Simulation summary

* monoclinic intermetallic VPt₄ (C2/m): DFT (PBEsol) density of states within about 0.4 eV of the Fermi level 1.132 states/eV per atom, highest zone-centre vibration of the computed cell 207.0 cm⁻¹
* orthorhombic Ba₂TiO₃H (Immm): hybrid DFT (HSE06) density of states within about 0.4 eV of the Fermi level 0.124 states/eV per atom, shear modulus (Hill average) 48.90 GPa, Young's modulus (Hill average) 125.0 GPa, highest zone-centre vibration of the computed cell 1466 cm⁻¹, Poisson's ratio (Hill average) 0.279, longitudinal speed of sound in a polycrystal 5.246 km/s
* UCo2Si2 (Fmmm), +3% biaxial strain in the (001) plane: DFT (r2SCAN) density of states within about 0.4 eV of the Fermi level 0.678 states/eV per atom, spin polarisation near the Fermi level 9.37 %, largest spin moment on one atom 2.203 μB
* Pd3NiSn2Sb6 (R-3), +1.5% biaxial strain in the (10-10) plane: BEEF-vdW density of states within about 0.4 eV of the Fermi level 0.439 states/eV per atom
* tetragonal CoPtNi₂Si₄ (cobalt platinum nickel silicide) (I4mm), ordering with I4mm symmetry, 20% of pairs unlike: DFT (PBEsol) (remark: doubtful: it relaxed to a cell whose proportions differ from the given one's by over 8%) density of states within about 0.4 eV of the Fermi level 0.371 states/eV per atom, energy relative to the I4mm order with 100% unlike pairs 2.070 meV/atom
* Sc2FeZn4Ge2 (I4/mmm), spins ferromagnetic: DFT (r2SCAN) density of states within about 0.4 eV of the Fermi level 0.340 states/eV per atom, spin polarisation near the Fermi level -13.59 %, largest spin moment on one atom 2.559 μB
* trigonal W₂TiMoTe₈ (tungsten titanium molybdenum telluride) (P3m1): DFT (r2SCAN) density of states within about 0.4 eV of the Fermi level 0.237 states/eV per atom
* tetragonal ScSb₂ (scandium antimonide) (P4/nmm): DFT (r2SCAN) density of states within about 0.4 eV of the Fermi level 0.558 states/eV per atom, shear modulus (Hill average) 16.31 GPa, Young's modulus (Hill average) 45.41 GPa, elastic constant C11 117.0 GPa, elastic constant C12 66.54 GPa, elastic constant C13 34.77 GPa
* tetragonal intermetallic ZrTa₂Fe₃ (P4/mmm), antiferromagnetic order between adjacent (100) planes: DFT (LDA) density of states within about 0.4 eV of the Fermi level 1.050 states/eV per atom, largest spin moment on one atom 0.722 μB
* orthorhombic intermetallic Mg₅Ag₆Cd (Immm): DFT (r2SCAN) density of states within about 0.4 eV of the Fermi level 0.260 states/eV per atom, shear modulus (Hill average) 33.88 GPa, Young's modulus (Hill average) 88.10 GPa, Poisson's ratio (Hill average) 0.300, longitudinal speed of sound in a polycrystal 4.198 km/s, transverse speed of sound in a polycrystal 2.243 km/s
* tetragonal intermetallic BaMg₂LaFe (P4/mmm), ordered, space group P4/mmm: SCAN+rVV10 density of states within about 0.4 eV of the Fermi level 0.810 states/eV per atom
* trigonal intermetallic CoNi₃Cu₂ (P3̄m1): optB88-vdW density of states within about 0.4 eV of the Fermi level 1.140 states/eV per atom, spin polarisation near the Fermi level -60.88 %, largest spin moment on one atom 1.610 μB
* orthorhombic Ti₃Co₂Si₃ (titanium cobalt silicide) (Cmcm), uniaxially strained by +2.4% along [010]: DFT (r2SCAN) density of states within about 0.4 eV of the Fermi level 0.734 states/eV per atom, energy relative to the unstrained cell 4.695 meV/atom, uniaxial stress, positive in tension 4.907 GPa
* hexagonal ScV₂B₆ (scandium vanadium boride) (P6/mmm), ordering with P6/mmm symmetry, 42% of pairs unlike: OFR2 density of states within about 0.4 eV of the Fermi level 0.307 states/eV per atom, energy relative to the P6/mmm order with 50% unlike pairs -16.64 meV/atom
* tetragonal intermetallic MnFe₄Co₁₅ (P4/mmm): SOGGA density of states within about 0.4 eV of the Fermi level 1.281 states/eV per atom, spin polarisation near the Fermi level -41.93 %, largest spin moment on one atom 2.758 μB
* tetragonal intermetallic Ni₂PdAuSn₂ (P4/nmm): DFT (r2SCAN) density of states within about 0.4 eV of the Fermi level 0.555 states/eV per atom